{"compound": "CdTe", "system": "(110) thin film, ~12 Å thick", "method": "PBEsol", "ionization potential [eV]": 5.30}